Pb2Sn4CdHgTe8 [Fmmm] was studied in PBEsol, where its mixing enthalpy with respect to Pmmm PbSn2HgTe4 and Pmmm PbSn2CdTe4 equals -0.511 meV per atom.